DFT results

- TiZn16 (Cmcm, #63): DFT (r2SCAN) unscreened plasma frequency 3.67 eV, √⟨v_F²⟩ 5.53 ×10⁵ m/s, ρ_0 × λ 21.5 ×10⁻¹⁶ Ω m², minimum plasma frequency 3.17 eV, plasma frequency along the direction where it is highest 4.05 eV, resistivity × MFP along the best axis 17.6 ×10⁻¹⁶ Ω m²
- CaSc3Fe (Pm-3m, #221): DFT (r2SCAN) E_f 0.13 eV atom⁻¹
- MgV8O20 (Pm, #6): hybrid DFT (HSE06) N_V (300 K) 2.1e+20 per cm³
- Hf4ZnGaC2 (P-6m2, #187): DFT (r2SCAN) Im ε_inter at ħω = 3 eV 11, Im ε_inter at ħω = 5 eV 6.8
- Li2NbO2N (C2/c, #15): r2SCAN shifted to the HSE06 gap long-wavelength index of refraction 2.49, electronic contribution to the dielectric constant 6.21, refractive index n (λ = 589 nm) 2.81, long-wavelength birefringence 0.566, birefringence (λ = 589 nm) 1.109, direct-transition absorption onset at α = 1 × 10⁴ cm⁻¹ 2.23 eV
- LaPt2In (P6_3/mmc, #194): DFT (r2SCAN) unscreened Drude plasma frequency ħω_p 4.65 eV, lowest principal unscreened plasma frequency 3.89 eV, lowest plasmon energy ħω_pl 12.08 eV, plasmonic quality factor −ε_1/ε_2 at 633 nm 0.39, solar-weighted absorptance of an optically thick sample 40 %, light transmittance τ_v of a 10 nm layer 39 %
- YAuGe (P-62m, #189): DFT (r2SCAN) elastic stiffness constant C11 160 GPa, elastic stiffness constant C12 65.0 GPa, elastic stiffness constant C13 73.9 GPa, elastic stiffness constant C33 168 GPa, elastic stiffness constant C44 60.8 GPa
- BaFe2Se3 (Pmc2_1, #26): r2SCAN+rVV10 elastic stiffness constant C11 87.3 GPa, elastic stiffness constant C12 34.2 GPa, elastic stiffness constant C13 27.7 GPa, elastic stiffness constant C22 61.9 GPa, elastic stiffness constant C23 26.3 GPa, elastic stiffness constant C33 49.6 GPa
- La4Mn3TiO12 (P-1, #2): r2SCAN+U 3d orbital population per Ti atom (occupied states) 1.9, DOS-weighted average of E − E_VBM over occupied Ti 3d states -4.80 eV, 2p orbital population per O atom (occupied states) 4.9, DOS-weighted average of E − E_VBM over occupied O 2p states -3.87 eV
- CaInF5 (Immm, #71): DFT (r2SCAN) m_e* 0.62 mₑ
- RaNiCm2O5 (Immm, #71): hybrid DFT (HSE06) largest absolute value of the integrated magnetization in a Cm atomic sphere 6.41 μB, magnitude of the largest Ni magnetic moment within atomic spheres 1.65 μB
- K3Ag2ZnF9 (C2/m, #12): hybrid DFT (HSE06) theoretical E_gap 0.18 eV
- KGaSnTe3 (Cmcm, #63): r2SCAN+rVV10 electric field gradient V_zz at K 0.28 ×10²¹ V/m², electric field gradient asymmetry η at the potassium nucleus 0.42, magnitude of C_Q(K) 0.408 MHz, highest-frequency K NQR line 0.210 MHz, electric field gradient V_zz at Ga -5.29 ×10²¹ V/m², electric field gradient asymmetry η at the gallium nucleus 0.49
- PuSb (plutonium monoantimonide) (P4/mmm, #123): r2SCAN+rVV10 abs. cross section per particle volume (small sphere in water, 400–700 nm) 15 μm²/μm³, abs. cross section per particle volume (small sphere in water, 700–1350 nm) 4.5 μm²/μm³
- CsFe(SO4)2 (P-3): r2SCAN+U elastic stiffness constant C15 -0.8 GPa
- Cd(NO3)(OH)·H2O (Pbca): r2SCAN+rVV10 electron effective mass along c 2.8 mₑ, electron m* (∥ a) 7.3 mₑ, electron effective mass m_e* along the b direction 7.7 mₑ